As2Se3 (arsenic(III) selenide) in C2/m, lithium at the arsenic position (Li_As), 4i lattice site, nearest-neighbour shell of 6 Se atoms, mean separation 2.68 Å by r2SCAN+rVV10 with HSE06 band edges (remark: this method missed its lab check) -> E(2-/0) - E_VBM 0.02 eV, E_CBM - E(2-/0) 1.04 eV
antipolar orthorhombic (Pbca) Hf0.5Zr0.5O2 with S on 6.25% of the anion sites, unstressed, disorder represented by a single Hf16Zr16O60S4 quasirandom cell by DFT-PBEsol (remark: not checked against measurements) -> minimum pseudocubic lattice parameter 5.071 Å, second-longest pseudocubic lattice parameter 5.097 Å, longest pseudocubic axis 5.306 Å
hydroxylated monoclinic HfO2(001) surface (7.6 bridging OH/nm²), O atom (bonded to 2 H, and to Hf of the surface; donating 2 H bonds to O) of intact adsorbed H2O, coverage = 0.95/nm2 by PBEsol ΔSCF on r2SCAN+rVV10 geometries (remark: not checked against measurements) -> O 1s binding energy shift relative to O bonded to 2 H in gas-phase H2O -1.11 eV
product complex of the gas-phase protolysis MoHCp(CO)3 + N2H4 → MoH(NH2NH)(CO)3 + CpH, S = 0 by PBE0-D3(BJ)//ωB97X-D3(BJ) (remark: not checked against measurements) -> relative enthalpy at 298 K (vs. separated reactants) 99.6 kJ/mol
cubic gallium(III) arsenide, complex of a missing arsenic atom and beryllium at the gallium position (V_As–Be_Ga), magnetic moment 1 μB in charge state +1 and 0 μB in charge state 0, metastable configuration in charge states +1 and 0 by DD-r2SCAN (remark: one charge is never the lowest (negative U)) -> E(0/1+) - E_VBM 0.14 eV, E_CBM - E(0/1+) 1.21 eV
intermetallic Cu3Al in Pmmn, free-standing 0.47 nm diameter [100] nanowire, a shorter than b, 6 atoms per repeat, as Al2Cu4 by DFT-r2SCAN (remark: this method missed its lab check on elements' work functions) -> Φ 3.99 eV
reaction AlH2(acac)* → AlH(acac)* + H* on Al-terminated Ni2Al3(10-11), acac: acetylacetonate by rev-vdW-DF2 (remark: this method missed its lab check) -> transition-state level on the energy profile, with the gas-phase reactant as zero -2.60 eV
reaction Ru(Me-amd)2(CO)2* → Ru(Me-amd)(CO)2* + Me-amd* on Al/Ru-terminated RuAl(110), Me-amd: N,N'-dimethylacetamidinate by rev-vdW-DF2 (remark: this method missed its lab check) -> forward activation barrier from the adsorbed reactant 0.56 eV, transition-state level on the energy profile, with the gas-phase reactant as zero -3.74 eV
clean Cu(111), ordered monolayer of the alcohol C10H5F17O (R-OH → RO* + ½ H2, R = 1H,1H,2H,2H-perfluorodecyl) by BEEF-vdW on rev-vdW-DF2 geometries (remark: this kind of calculation missed its lab check) -> packing density with the lowest energy per molecule among 2.6, 3.04 and 3.64 3.04 molecules/nm²
HfZrO4 in Pc, F on O's site next to Sc on Hf's site, polar orthorhombic phase, Hf and Zr in alternate (001) planes, charge -1, spin 1/2, on the O site with 2 Hf and 1 Zr at a mean 2.11 Å, about C1 symmetry, nucleus: Zr with 7 O at 2.02 to 2.30 Å, 3.52 Å from the atom with the most spin by PBEsol on HSE06 geometries (remark: hardly checked against measurements for such a metal; much of the isotropic part may be the PAW potential's error; the isotropic part is numerically unsure by about 3 MHz; the orbital term is left out, and may be large; the isotropic part lacks core polarization) -> isotropic hyperfine parameter a for zirconium-91 -6.02 MHz
gas-phase dissociative ionization e⁻ + Sb(OH)(OiPr)2 → Sb(OiPr)2⁺ + OH + 2 e⁻ by r2SCAN-D4//ωB97X-D3(BJ) (remark: not checked against measurements) -> thermochemical threshold Eth(0 K) 10.37 eV
amorphous Si2N2O with 1.7 NH2, 3.4 OH and 3.4 NH per nm², etch step (*NH)2(*O)Si(OH) + HF(g) + NH3(g) → (*NH)2SiF(OH) + *OH + NH3(g) (HF breaking the Si-O back bond, with NH3 as the proton's relay), at the Si that starts bonded to O at 1.62, O at 1.66, N at 1.70 and N at 1.73 Å, whose 1.66 Å bond breaks, 1.18 nm² cell by r2SCAN+rVV10 (remark: not checked against measurements; a proton is already shared or passed in the adsorbed state; one patch of a glass that a learned potential made; one site of one small amorphous model; the surface is metastable, as it has a lower form) -> simultaneous adsorption energy of both reactant molecules (below zero when bound) -1.86 eV
outward hopping of N at the Sc termination of ScSi(010), axes c < a < b, the most weakly bound atom of an adsorbed layer of 10.3 N atoms/nm² (6 per cell), with the others left on the surface, from its most stable site up to 2.15 Å deep to that on the surface by rev-vdW-DF2 + harmonic transition-state theory (remark: not checked against measurements) -> decimal logarithm of the rate constant k in reciprocal seconds at 200 °C -1.4, decimal logarithm of the rate constant k in reciprocal seconds at 300 °C 1.1, decimal logarithm of the rate constant k in reciprocal seconds at 400 °C 2.9
a shorted capacitor of wurtzite Al0.67Sc0.33N (0001) on Pt(111) and under Ti(0001), 8 cation planes thick, ordered alloy with zigzag chains of the rarer cation, fcc Pt and hcp Ti strained to fit the film, single domain, polarized away from the top interface by TASK on r2SCAN+rVV10 geometries (remark: the same calculation in HSE06 missed its lab check; an electrode reconstructed; an interface reacted) -> electron SBH at the interface on the tail side of the polarization vector 1.40 eV, n-type SBH (polarization into the interface) 2.77 eV, hole barrier height for polarization directed away from the interface 2.73 eV, depth of the valence-band maximum below the electrode Fermi level (P toward the interface) 1.36 eV
rutile (titania), technetium at the titanium position (Tc_Ti), charge +2, spin 1/2, about C2 symmetry, nucleus: Ti with 6 O at 1.93 to 2.07 Å, 3.63 Å from the atom with the most spin, mean of 4 alike by DFT-HSE06 (remark: not checked against measurements) -> CQ(⁴⁷Ti) -22.9 MHz, nuclear quadrupole coupling asymmetry η 0.81
the reaction AlCl3* → AlCl2* + Cl* on Al/Ir-terminated IrAl(110) precovered with 15.6 Ir per nm², 1.02 nm² cell by RPBE//rev-vdW-DF2 (remark: an adsorbed state may be short-lived) -> forward activation barrier from the adsorbed reactant 0.24 eV